When the reaction Sr* + F* + SiI4(g) → SrI* + SiFI3(g) at a top Sr atom (originally bonded to 7 F) on (111) SrF2 (1.29 nm² cell) is calculated with ωB97M-V//r2SCAN+rVV10 (remark: not checked against measurements), the reaction energy of the ligand's uptake is -0.87 eV.

When the band of the Ge-O stretch of OH bonded to Ge (mixed with the Ge-O stretch of O bonded to Ge and Hf; the higher in wavenumber of 2 such; one mode per cell) at the reacting site after the step Ge-O-H* + Hf(NMe2)4 → Ge-O-Hf(NMe2)3* + HNMe2 (earlier: GeCl4 binds at O-H and loses Cl as HCl, then H2O replaces the grafted group's Cl with OH, releasing HCl (three times)) on alpha-cristobalite SiO2 (101) surface carrying 4.9 × 10¹⁴ single silanols/cm² (1.6 nm² cell) is calculated with r2SCAN+rVV10 (remark: not checked against measurements; the product may have lower forms), the infrared intensity (per cell, field normal to the surface) is 38 km/mol.

We ran LC-ωPBE-D3(BJ)/SMD//B3LYP-D4 on the aqueous cleavage of the Si-O bond of Si(OSiH3)(OH)2-OSiH3 (a cluster model of SiO2) by F⁻ (1 further explicit water, etchant at 1 mol/L, associative path) (remark: this method missed its lab check; with so few waters the separated reactants lie too high, so the etchant seems too reactive) and found that its Gibbs energy of the reactant complex relative to the separated reactants (25 °C) is -13.5 kJ/mol, its Gibbs energy of the first transition state relative to the separated reactants (Si-F forms, 25 °C) is 13.8 kJ/mol, its Gibbs energy of the intermediate relative to the separated reactants (adduct, 25 °C) is -7.1 kJ/mol, its Gibbs energy of the second transition state relative to the separated reactants (Si-O breaks, 25 °C) is 40.3 kJ/mol and its Gibbs energy of the product complex relative to the separated reactants (25 °C) is 10.0 kJ/mol.

We ran rev-vdW-DF2//r2SCAN+rVV10 on the ligand transfer F* + Zn(CH3)2 → CH3* + ZnF(CH3), which hands CH3 to a top Zr atom (originally bonded to 6 F) on β-ZrF4 (-111) facet (1.80 nm² cell) (remark: not checked against measurements) and found that its adsorption energy before reaction (negative if bound) is -0.39 eV, its reaction energy (from the separated reactants to the separated products) is 1.33 eV, its reaction energy (from the separated reactants to the adsorbed products, before desorption) is 0.39 eV and its desorption energy of the gaseous product is 0.93 eV.